Computed values

ωB97M-V/SMD//B3LYP-D4 gives the NH₃-aided aqueous reaction of water with the SiGe model cluster GeH(SiH₃)(OH)-SiH₃ that breaks the Ge–Si bond (3 extra explicit H2O, [etchant] = 1 M, direct, adduct-free alternative to the lowest pathway found) (remark: this method missed its lab check; ωB97M-V's barriers for Ge and SiGe are far above those from measured etch rates) an overall free-energy barrier ΔG‡ (25 °C, largest climb from the reactants or any earlier minimum) of 124.5 kJ mol⁻¹.

harmonic transition-state theory on rev-vdW-DF2 gives the reaction Rh(EtCp)(chd)* → Rh(cyclo[CH2CHCHCHCHCH])(EtCp)* + H* on Rh(111) precovered with 7.6 CO per nm² (1.57 nm² cell, chd: 1,3-cyclohexadiene) (remark: this method missed its lab check on clean surfaces' barriers; may be too fast, as any rise to the separated fragments isn't counted) a log10(kf/s⁻¹) at 200 °C of 6.2, a log10(kf/s⁻¹) at 300 °C of 7.4 and a log10(kf/s⁻¹) at 400 °C of 8.3.

a mean-field microkinetic model on r2SCAN+rVV10//rev-vdW-DF2 (worse than guessing on published processes) predicts that thermal ALD, film: Al₃Ti, starting surface: Al₃Ti(110), Al-terminated, pulse sequence: Ti(CH₃)Cl₃, Al(CH₃)₃, H₂ (doses: 10 Pa for 2 s then 100 Pa for 10 s then 100 Pa for 10 s, with 5 s purges) (remark: this model missed its lab check; growth from the precursor alone may be false; the model has no sink for the precursor's carbon, so any that stays limits growth; saturation is unsure, as dense layers rebuild the surface; self-limited growth, off the film's composition, with solid TiC favoured; the cycles swing, perhaps falsely, and their mean is taken) has a net Al growth per cycle at 200 °C of 0.30 atoms/nm² and a net Ti growth per cycle at 200 °C of 0.85 atoms/nm².

rev-vdW-DF2 predicts that solid Ti(C4H12AsClN2)(NMe2)Cl3 (C4H12AsClN2 has SMILES CN(C)[As](Cl)N(C)C) (molecular crystal, space group P21/c, 4 formula units per primitive cell) (remark: this method missed its lab check on differences between like compounds; melting and decomposition are ignored; this method overstates metal-organics' vapor pressures, on average over tenfold; this functional's sublimation energies depend on the pseudopotentials) has a log10 VP (Pa, 25 °C) of -5.5, a log10 VP (Pa, 125 °C) of 0.1, a log10 VP (Pa, 175 °C) of 1.9, a log10 VP (Pa, 225 °C) of 3.3 and a temperature for a sublimation pressure of 1 Torr of 456 K.

HSE06 predicts that near-interfacial oxygen vacancy in the SiO₂/Ge(001) system (Ge side of interface 2, 0.4 Å in, site bound to 2 Ge) (remark: one site in one model; a metastable level; this method missed its lab check) has a trap energy ET − EV for the -1/-2 transition, referenced to the Ge valence band of 0.47 eV, a depth of the (-1/-2) transition level below the Ge conduction band edge of 0.20 eV, an Et − Ev (-1/-2), a-SiO₂ of 4.23 eV and an EC − Et (-1/-2, a-SiO₂) of 3.24 eV.

r2SCAN predicts that gallium(III) nitride (GaN) (F-43m, no. 216) ([110] tensile deformation with full transverse and shear relaxation) has a minimum Ga–N distance at maximum stress among atoms that are neighbors in the unstrained crystal of 1.92 Å and a length of the longest original Ga–N bond at the stress maximum of 2.18 Å.

r2SCAN predicts that a Mg-on-Al substitution next to a Si-on-Al substitution in rhombohedral lanthanum aluminum oxide (q = 0) has a Q_O (Bader, single atom at r = 0.2 Å from the defect centre) of -1.54 e, a Q_O (Bader, single atom at r = 2.5 Å from the defect centre) of -1.56 e, a Q_O (Bader, single atom at r = 2.6 Å from the defect centre) of -1.56 e, a ⟨q_Bader⟩ over 4 O atoms at 2.7 Å from the defect centre of -1.54 e, a ⟨q_Bader⟩ over 2 La atoms at 2.7 Å from the defect centre of 2.15 e and a ⟨q_Bader⟩ over 2 O atoms at 2.8 Å from the defect centre of -1.51 e.

transition-state theory on HSE06-D3(BJ)//r2SCAN+rVV10 predicts that the reaction OH* + NH3 → NH2* + H2O (surface group's replacement) on anatase TiO₂(001) with a terminal hydroxyl coverage of 4.7 OH/nm² (1.28 nm² surface cell) (remark: not checked against measurements; a barrierless path may exist; the barrier may be largely the molecule's release from another site; the products lie above the transition state) has a log10(k/s⁻¹) from the adsorbed state at 300 °C of 2.1 and a log10(k/s⁻¹) from the adsorbed state at 400 °C of 3.8.

HSE06 on r2SCAN+rVV10 geometries gives C-doped BaTiO₃ perovskite (1 C replacing Ti per 8 f.u.) (space group R3m, zero stress) (remark: not checked against measurements; functionals give different forms of the perovskite cell) a calculated band-gap energy of 3.95 eV.

optB88-vdW//rev-vdW-DF2 gives the reaction AlH(N(CH3)2)2* → AlH(N(CH3)2)* + N(CH3)2* on Al-terminated D023-ZrAl3(110) (remark: the same calculation in rev-vdW-DF2 missed its lab check) a forward barrier Ea,fwd, referenced to the adsorbed reactant of 0.89 eV and an apparent activation energy relative to the gas-phase reactant of -2.13 eV.

r2SCAN-D4/SMD//B3LYP-D4 gives HF-induced splitting of GaCl₂(H₂O)-SbH₂ (GaSb model cluster) at its Ga–Sb bond under aqueous conditions (3 additional explicit water molecules, 1 M etchant, pathway in which the metal first binds the incoming group) (remark: this method missed its lab check; includes the metal's uptake of water; the metal may hold too few waters) a relative Gibbs energy ΔG of INT2 (bond uncleaved, incoming non-water group bound to the metal, 25 °C, separated reactants as zero) of 30.0 kJ mol⁻¹.

r2SCAN predicts that a free-standing 1.31 nm thick (0001) film of TaSi2 (P6222) (6 atomic layers) (remark: this method missed its lab check on elements' work functions) has a work function Φ of 4.18 eV.

r2SCAN on rescaled PBEsol geometries predicts that a freestanding (0001) thin film (t = 1.19 nm) of cobalt metal (Co) (P6₃/mmc, no. 194) (thickness: 6 atomic layers, top-side adsorbate: ordered O at 9.6 atoms/nm², temperature: 300 K, transport direction: [11-20]) (remark: not checked against measurements) has a ballistic conductance per unit width of 11.4 G₀/nm, a G_ballistic/A of 0.736 ×10¹⁵ S/m², a ratio of ballistic conductance per cross-sectional area to that of the bulk of 0.694, a σ/σ_bulk (same constant τ) of 0.564 and a majority-spin fraction of the ballistic conductance of 46 %.

HSE06 predicts that a W-on-Al substitution in aluminium nitride (AlN) (charge +1, spin 1, about C3v symmetry, nucleus: N with 4 Al at 1.86 to 1.90 Å, 4.23 Å from the atom with the most spin, mean of 6 alike) has an isotropic hyperfine parameter A_iso of ¹⁴N of 0.51 MHz, an axial part b of the ¹⁴N hyperfine interaction (A∥ = a_iso + 2b) of 0.11 MHz, an e²Qq/h (¹⁴N) of -0.09 MHz, a net spin within the atom's Voronoi cell of 0.002 electrons and a p-orbital spin population in the atom's PAW sphere of 0.001 electrons.

HSE06 gives a Nb-on-Al substitution in corundum (aluminium oxide) (charge -1, spin 3/2, about C3 symmetry, nucleus: Al with 6 O at 1.79 to 2.01 Å, 3.24 Å from the atom with the most spin, mean of 3 alike) a quadrupole coupling constant CQ(²⁷Al) of -5.32 MHz, an EFG asymmetry (Vxx − Vyy)/Vzz of 0.59, a net spin within the atom's Voronoi cell of 0.006 electrons, a s-orbital spin population in the atom's PAW sphere of 0.001 electrons, a p-orbital spin population in the atom's PAW sphere of 0.001 electrons and a d-projected spin magnetization within the atom's PAW sphere of 0.002 electrons.

RPBE gives W at the coincidence-site-lattice interface Ir(111)/bcc Ta(110) (A = 0.77 nm² per solute, coincidence lattice of 6:5 surface meshes, azimuthal rotation 19.5°, Ta strained by 0.8% and -1.3%) (remark: not checked against measurements; an idealized interface, with no sites tried inside the Ta) an E_seg,min (from a bulk Ir substitutional site, negative if bound) of 0.13 eV.

RPBE//rev-vdW-DF2 predicts that H₂ on Ru(10-15) with 3.0 TMM nm⁻² preadsorbed (1.35 nm² cell, tmm: trimethylenemethane) (remark: the same calculation in rev-vdW-DF2 missed its lab check on clean surfaces; it may split as it lands; the search may have missed a lower arrangement of the layer) has an E_ads − E_ads(clean surface), positive if weaker of 0.42 eV.

HSE06 on r2SCAN geometries gives an O atom (bonded to 4 In at 2.11 to 2.23 Å) in In₂O₃ in the amorphous state (defect-free quenched configuration #6) (remark: such values missed their lab check; a learned potential made the glass) a ¹⁷O QCC (C_Q) of 2.27 MHz.

HSE06 predicts that N at a substitutional site next to Si at a substitutional site in germanium (Ge) (at the measured lattice, charge -1, Cs symmetry, local vibrational mode: the highest of 5, shared by the defect's N and Si) has a harmonic mode frequency ω (64-site supercell, Brillouin zone sampled at one point) of 728 1/cm.

r2SCAN gives a Zn atom (with a share of the trapped electrons; neighbours O at 1.97, 1.97 and 2.03 Å; nearest metal Zn at 2.77 Å; 1.75 Å from the defect) at an O vacancy with one H 2.3 Å away (charge -1; as H on metal; the missing O was bonded to 1 In and 3 Zn; the metals nearest to the vacant site are In at 1.5 Å, Zn at 1.7 Å, Zn at 1.9 Å, Zn at 2.4 Å and Zn at 3.4 Å) in amorphous In-Zn-O with In:Zn = 1:1 (remark: not checked against measurements; a learned potential made the glass; it may ionize in a larger cell; metals trap two of the electrons, and in HSE06 such forms are almost never as stable as charge +1; without the cell's charged background, about 0.2 eV higher per unit of positive charge; with the core hole its sign may differ) an initial-state ΔBE(Zn 1s) vs. the Zn mean in the defect-free film of 0.64 eV and a change in the atom's initial-state Zn 1s binding energy on introducing the defect of 0.89 eV.

B3LYP-D4/C-PCM with no outer waters predicts that [Cr(C₄H₃O₆)(H₂O)₃](aq) (octahedral, quartet, ligand bound by 1 alcohol O and 2 carboxyl O, protonated at alcohol O; ligand, in any protonation state: L-tartrate) has a highest harmonic vibrational frequency of 3809 1/cm.

ωB97M-V//r2SCAN+rVV10 predicts that the reaction O-H* + WF6 → O-WF5* + HF (first ligand exchange) on hydroxylated β-Ga₂O₃(010) with 5.8 terminal and 5.8 bridging OH/nm² (1.37 nm² surface cell) (remark: r2SCAN+rVV10 missed its lab check on barriers; a higher saddle may lie on the way; a lower path may exist; a more strongly bound state lies off this path) has an activation energy from the adsorbed state of 0.68 eV.

r2SCAN gives MgF2 (P42/mnm) (rutile-type structure, in shear on (001) along [010], other stresses relaxed) a ΔV/V0 at shear strain γ = 21% of -1.0 %, a ΔV/V0 at shear strain γ = 24.5% of -1.6 %, a ΔV/V0 at shear strain γ = 28% of -2.2 %, a ΔV/V0 at shear strain γ = 31.5% of -3.0 %, a ΔV/V0 at shear strain γ = 33.2% of -3.7 % and a ΔV/V0 at shear strain γ = 35% of -4.7 %.

r2SCAN+rVV10 gives polar orthorhombic (Pca21) ZrO2 with V on 12.5% of the cation sites and N on 6.25% of the anion sites (stress-free, one quasi-random Zr28V4O60N4 cell, uniform polarization reversal through the tetragonal structure) (remark: not checked against measurements; the polar phase is strongly distorted; a more distorted form of the stress-free polar phase is lower) a polarization switching barrier of 55.8 meV per formula unit, an energy difference between the reversed and initial states at fixed dopant positions of 35.4 meV per formula unit and a c-axis spontaneous polarization, half the polarization change on switching of 37.3 μC cm⁻².

PBEsol on rescaled r2SCAN geometries gives a free-standing 2.25 nm thick (010) film of TiSi2 (Cmcm) (16 atomic layers, both faces Si-terminated and cut 1.99 Å above the next Ti layer, 300 K, current along [001]) (remark: not checked against measurements) a ballistic electrical conductance per unit width with a rigid -0.2 eV shift of the Fermi level of 14.5 G₀/nm, a ballistic electrical conductance per unit width with a rigid -0.1 eV shift of the Fermi level of 13.6 G₀/nm, a ballistic electrical conductance per unit width with a rigid +0.1 eV shift of the Fermi level of 13.2 G₀/nm and a ballistic electrical conductance per unit width with a rigid +0.2 eV shift of the Fermi level of 12.9 G₀/nm.

HSE06 predicts that Sn on Ga's site near the interface of amorphous HfO2 on amorphous InGa3Zn2O8 (0.4 Å into the amorphous InGa3Zn2O8 from interface 2, at a site bonded to 4 O) (remark: one site in one model; one charge is only metastable; the glass itself may hold the carrier; this method missed its lab check; includes rebonding) has a vertical transition level relative to the a-InGa₃Zn₂O₈ valence band maximum, q = 0 → +1 of 1.86 eV, a reorganization energy in the final charge state, q = 0 → +1 of 1.52 eV and a ΔQ (+1/0) of 4.2 amu^½ Å.

RPBE on r2SCAN geometries gives Sc diffusing by the vacancy mechanism in tantalum monocarbide (TaC) (Fm-3m, no. 225) (occupying the Ta lattice site, associated with a missing Ta atom) (remark: not checked against measurements; a saddle isn't fully relaxed; activation energies built on it missed their lab check) a migration barrier in all three dimensions of 5.42 eV and an E_saddle,max (solute hops) − E_min (solute–vacancy pair) of 4.55 eV.

a mean-field microkinetic model on RPBE//rev-vdW-DF2 (worse than guessing on published processes) gives Ir(CH2CHCHCH2)Cp → O₂ → H₂ thermal ALD of Ir on Ir(211) (doses: 10 Pa for 2 s then 100 Pa for 10 s then 100 Pa for 10 s, with 5 s purges) (remark: this model missed its lab check; every site acts as a step edge in the model; the precursor already loosens a ligand as it lands; the model has no sink for the precursor's carbon, so any that stays limits growth; no sign that the precursor is stable; the window has gaps; near this end, etching may be this functional's error) a maximum ALD window temperature in a 50–400 °C scan of 200 °C.

HSE06 predicts that a Mn-on-Zn substitution in zinc(II) oxide (ZnO) (charge 0, spin 5/2, about C3v symmetry, nucleus: Zn with 4 O at 1.97 to 1.98 Å, 3.23 Å from the atom with the most spin, mean of 9 alike) (remark: the isotropic part lacks core polarization) has an isotropic part of the zinc-67 hyperfine coupling of 0.59 MHz and a Zn-67 anisotropic HFCC A_dip (A∥ = A_iso + 2A_dip) of 0.14 MHz.

HSE06 gives Te on As's site next to a vacancy of Ga in zinc-blende GaAs (F-43m) (charge -1, spin 1/2, about Cs symmetry, nucleus: Ga with 4 As at 2.45 to 2.48 Å, 2.45 Å from the atom with the most spin, mean of 2 alike) (remark: sensitive to the k-mesh) a net spin within the atom's Voronoi cell of 0.019 electrons, a s-orbital spin population in the atom's PAW sphere of -0.002 electrons, a p-orbital spin population in the atom's PAW sphere of 0.008 electrons and a d-projected spin magnetization within the atom's PAW sphere of 0.008 electrons.

RPBE on r2SCAN geometries gives Mn diffusing by the vacancy mechanism in OsAl (Pm-3m, no. 221) (occupying the Al lattice site, associated with a missing Al atom) (remark: not checked against measurements; in the lowest pair an atom of Os has filled the Al vacancy and left its own site empty) an Eb(solute–vacancy), with Eb > 0 for attraction of 0.01 eV.

r2SCAN gives C on Si's site near the interface of nitrided SiO2 on the polar faces of 4H-SiC (nitrided SiO₂/4H-SiC interface 1 (Si face, (0001)), 0.7 Å into the 4H-SiC) (remark: one site in one model; the same calculation in HSE06 missed its lab check) an E(+1/0) − EV in terms of the 4H-SiC valence band edge of 0.10 eV.